tetragonal Ba2RuO5 [I4mm]; r2SCAN; largest thickness-shear coupling k²: 4.1 %; largest thin-film piezoelectric coefficient e_31,f: 0.05 C/m²; largest piezoelectric energy harvesting (PEH) figure of merit: 0.03 GPa
monoclinic RbSbB2O6 [Cc]; r2SCAN; largest thickness-shear coupling k²: 1.3 %; largest thin-film piezoelectric coefficient e_31,f: 0.36 C/m²; largest piezoelectric energy harvesting (PEH) figure of merit: 2.0 GPa
tetragonal La3Si6N11 [P4bm]; r2SCAN; largest thickness-shear coupling k²: 2.8 %; largest thin-film piezoelectric coefficient e_31,f: 0.17 C/m²; largest piezoelectric energy harvesting (PEH) figure of merit: 0.2 GPa
rhombohedral CaIn2SnO6 [R3]; r2SCAN; largest thickness-shear coupling k²: 1.2 %; largest thin-film piezoelectric coefficient e_31,f: 0.44 C/m²; largest piezoelectric energy harvesting (PEH) figure of merit: 2.0 GPa
K4Al3Si3O12Cl [P-43n]; r2SCAN; largest thickness-shear coupling k²: 0.0 %; largest thin-film piezoelectric coefficient e_31,f: 0.01 C/m²; largest piezoelectric energy harvesting (PEH) figure of merit: 0 GPa
monoclinic Cu2CdSiTeS3 [Cm]; r2SCAN; largest thickness-shear coupling k²: 2.0 %; largest thin-film piezoelectric coefficient e_31,f: 0.29 C/m²; largest piezoelectric energy harvesting (PEH) figure of merit: 0.88 GPa
Ba2MoO5 [P1]; r2SCAN; largest thickness-shear coupling k²: 0.9 %; largest thin-film piezoelectric coefficient e_31,f: 0.15 C/m²; largest piezoelectric energy harvesting (PEH) figure of merit: 0.28 GPa
monoclinic NbOI3 [C2]; r²SCAN+rVV10 and r²SCAN; largest thickness-shear coupling k²: 12.3 %; largest thin-film piezoelectric coefficient e_31,f: 0.50 C/m²; largest piezoelectric energy harvesting (PEH) figure of merit: 2.7 GPa